[PBEsol ΔSCF on r2SCAN+rVV10 geometries] clean NiAl(110) surface, C atom (in a molecule with no bond to the surface; bonded to 2 H and 2 C; one of 2 alike) of intact adsorbed Ru(EtCp)2, surface coverage 1.08 nm⁻² (remark: not checked against measurements; the hole is probably overscreened in this small cell): core-level C 1s binding-energy shift (relative to C bonded to 2 H and 2 C in gaseous Ru(EtCp)2, after adding the adsorbate-free surface's work function) = -0.38 eV
[RPBE//r2SCAN+rVV10] bulk AlF3 in R-3c, etch reaction AlF3(s) + Hacac(g) → AlF2(acac)(g) + HF(g) (remark: only r2SCAN+rVV10 has a lab check's verdict): overall energy of reaction per atom etched = 0.92 eV
[ωB97M-V//PBE0-D3(BJ)] gas-phase reaction AsCl2(SMe) → AsCl2 + SMe (remark: not checked against measurements): bond dissociation enthalpy at 298 K = 236.9 kJ/mol, Gibbs free energy change of the reaction at 298 K and 1 bar = 187 kJ/mol, Gibbs free energy change of the reaction at 500 K and 1 bar = 152 kJ/mol, Gibbs free energy change of the reaction at 700 K and 1 bar = 117 kJ/mol
[r²SCAN] amorphous InGaZnO4 (cooled at 3 K/ps), O atom (neighbours Zn at 1.95 Å (which has 4 O), In at 2.07 Å (5 O), In at 2.08 Å (4 O); 2.57 Å from the defect) at an O vacancy holding two H (charge 0; as two H on metals; the missing O was bonded to 2 In, 1 Ga and 1 Zn; nearest metals Ga at 1.7 Å, Zn at 2.0 Å, In at 2.2 Å, In at 2.6 Å and Zn at 3.3 Å) (remark: such values missed their lab check; a learned potential made the glass): ¹⁷O quadrupolar coupling constant C_Q = 6.19 MHz, η (EFG) = 0.55